Calculated properties

We ran rev-vdW-DF2 on Bi2OSe2 (P4/nmm) and found that its formation energy from the elements is -0.69 eV atom⁻¹.
We ran HSEsol on HgTeO4 (P2/c) and found that its formation energy from the elements is -0.78 eV atom⁻¹.
We ran DFT-r2SCAN on Y3Pd2Si3 (Cmcm) and found that its formation energy from the elements is -1.01 eV atom⁻¹.
We ran DFT-r2SCAN on NdCuSn (P6_3mc) and found that its formation energy from the elements is -0.66 eV atom⁻¹.
We ran DFT-r2SCAN on Sr3Ta4O12 (Im-3) and found that its formation energy from the elements is -3.23 eV atom⁻¹.
When GaOF (Pmn2_1) is calculated with DFT-r2SCAN, the formation energy from the elements is -2.40 eV atom⁻¹.
When AgNiCo3O8 (C2/m) is calculated with r2SCAN+U, the formation energy from the elements is -0.84 eV atom⁻¹.
When Rb2OsO5 (I4mm) is calculated with DFT-r2SCAN, the formation energy from the elements is -1.47 eV atom⁻¹.
We ran DFT-r2SCAN on hexagonal MnNiGe (P6_3/mmc) and found that its formation energy from the elements is -0.29 eV atom⁻¹.
We ran DFT-r2SCAN on HfIn (P4/mmm) and found that its formation energy from the elements is -0.26 eV atom⁻¹.
We ran r2SCAN+U on LiFeGe2O6 (C2/c) and found that its formation energy from the elements is -1.93 eV atom⁻¹.
We ran DFT-r2SCAN on NaCl-type ThSe and found that its formation energy from the elements is -1.72 eV atom⁻¹.
When Dy3GaS6 (Cmc21) is calculated with HSE06+D3, the formation energy from the elements is -2.04 eV atom⁻¹.
We ran DFT-r2SCAN on Nd2Fe15Co2 (R-3m) and found that its formation energy from the elements is 0.05 eV atom⁻¹.
When Pt2InSe3 (P-3m1) is calculated with vdW-DF3-opt2, the formation energy from the elements is -0.43 eV atom⁻¹.
We ran r2SCAN+rVV10 on AgCuSnTe3 (Cc) and found that its formation energy from the elements is -0.13 eV atom⁻¹.
When Zr2MoPd (P4/mmm) is calculated with DFT-r2SCAN, the formation energy from the elements is -0.41 eV atom⁻¹.
We ran DFT-r2SCAN on LaCd2Al3 (P6/mmm) and found that its formation energy from the elements is -0.21 eV atom⁻¹.
When Ga2Al4O9 (C2/m) is calculated with DFT-HSE06, the formation energy from the elements is -2.75 eV atom⁻¹.
When LiCu (Fd-3m) is calculated with DFT-r2SCAN, the formation energy from the elements is 0.01 eV atom⁻¹.
We ran DFT-r2SCAN on CsAg5S3 (Pmma) and found that its formation energy from the elements is -0.38 eV atom⁻¹.
We ran r2SCAN+U+rVV10 on MnVO4 (Cmcm) and found that its formation energy from the elements is -2.16 eV atom⁻¹.
We ran DFT-r2SCAN on UAl (Pmma) and found that its formation energy from the elements is -0.20 eV atom⁻¹.
When Mo3Mn3C (Fd-3m) is calculated with DFT-r2SCAN, the formation energy from the elements is -0.04 eV atom⁻¹.
When AgCNTe (R3m) is calculated with DFT-HSE06, the formation energy from the elements is 0.35 eV atom⁻¹.
We ran DFT-r2SCAN on TlTi3S6 (P-3m1) and found that its formation energy from the elements is -1.39 eV atom⁻¹.
We ran DFT-r2SCAN on Ti8C2N3 (R-3m) and found that its formation energy from the elements is -1.31 eV atom⁻¹.
We ran DFT-r2SCAN on Ti2MoPb (P4/mmm) and found that its formation energy from the elements is -0.15 eV atom⁻¹.
We ran DFT-r2SCAN on Ti6Rh7Al16 (Fm-3m) and found that its formation energy from the elements is -0.80 eV atom⁻¹.
We ran DFT-r2SCAN on Li3V4O12 (P1) and found that its formation energy from the elements is -2.35 eV atom⁻¹.
When HfMn3 (P3m1) is calculated with DFT-r2SCAN, the formation energy from the elements is -0.11 eV atom⁻¹.
When Pd3Ge (I4/mcm) is calculated with DFT-r2SCAN, the formation energy from the elements is -0.42 eV atom⁻¹.